Computed values

Ge(110) contacted by Ir2Si by r2SCAN with HSE06 band edges → n-type barrier height 0.664 eV, p-type barrier height -0.0109 eV
4H-SiC covered by a-Ta0.7Al0.3O2.2 by r2SCAN with hybrid band edges (remark: a learned potential made the glass; this method failed a lab check: barrier for electrons) → conduction band offset (CBO, Ta0.7Al0.3O2.2 minus 4H-SiC) 0.314 eV
I41/amd Zr9S2(101)/P-3m1 CaMg2As2(0001) interface by r2SCAN+rVV10 with HSE06 band edges (remark: this method failed a lab check: a barrier's change between two metals on one substrate) → n-type barrier height 0.384 eV, p-type barrier height 1.46 eV
Fm-3m Ag(111) on P63/mmc Zr2N2S(0001) by r2SCAN+rVV10 with HSE06 band edges (remark: this method failed a lab check: a barrier's change between two metals on one substrate) → n-type barrier height -0.0581 eV, p-type barrier height 1.49 eV
P63/mmc Pm(0001)/Pn-3m SiC2N4(111) interface by r2SCAN+rVV10 with HSE06 band edges (remark: this method failed a lab check: a barrier's change between two metals on one substrate; 4f levels left out) → n-type barrier height 2.11 eV, p-type barrier height 3.46 eV
BeTe(001) contacted by RhSi by r2SCAN with HSE06 band edges (remark: this method failed a lab check: a barrier's change between two contacts on one III–V crystal; this method failed a lab check: a barrier's change between two nitrides or other such compounds on Si or Ge) → n-type barrier height 2.17 eV, p-type barrier height 0.236 eV
Im-3m Fe(110) on Amm2 KNbO3(010) by r2SCAN+rVV10 with HSE06 band edges (remark: this method failed a lab check: a barrier's change between two metals on one substrate) → n-type barrier height 0.00703 eV, p-type barrier height 3.28 eV
Si(001) contacted by Be by r2SCAN with HSE06 band edges → n-type barrier height 0.563 eV, p-type barrier height 0.556 eV [experiment: Be on Si: Schottky barrier for electrons 0.75 eV (lightly doped n-type, diode saturation current), Schottky barrier for holes 0.56 eV (p-type)]
Fm-3m Ag(111)/Immm Li2PdO2(011) interface by r2SCAN+rVV10 with HSE06 band edges (remark: this method failed a lab check: a barrier's change between two metals on one substrate) → n-type barrier height 0.960 eV, p-type barrier height 2.29 eV
P-6m2 WN(0001)/R3m GeTe(11-20) interface by r2SCAN+rVV10 with HSE06 band edges (remark: this method failed a lab check: a barrier's change between two metals on one substrate) → n-type barrier height 0.695 eV
Pm-3m TmIn3(110) on I-42d AgAlSe2(101) by r2SCAN+rVV10 with HSE06 band edges (remark: this method failed a lab check: a barrier's change between two metals on one substrate; 4f levels left out) → n-type barrier height 0.663 eV, p-type barrier height 1.65 eV
Fm-3m Cu(100)/P42/nmc ZrO2(001) interface by r2SCAN+rVV10 with HSE06 band edges (remark: this method failed a lab check: a barrier's change between two metals on one substrate) → n-type barrier height 1.09 eV, p-type barrier height 4.60 eV [experiment: Cu on ZrO2: Schottky barrier for electrons 3.25 eV (ALD film on (100) Si, internal photoemission)]